First-principles data

r2SCAN gives a (11-20)-oriented Sn2STe surface [R-3m, No. 166] (8.5 Å film) an ionization potential of 4.61 eV.
HSE06 gives a (100)-oriented tetragonal tungstia surface [P4/ncc, No. 130] (13.4 Å film) an ionization potential of 9.71 eV.
WC predicts that a (0001)-oriented hexagonal lanthanum sesquioxide surface [P-3m1, No. 164] (12.1 Å film) has an ionization potential of 5.42 eV.
r2SCAN gives the (0001) facet of corundum (aluminum(III) oxide) (8.8 Å film) an ionization potential of 6.89 eV.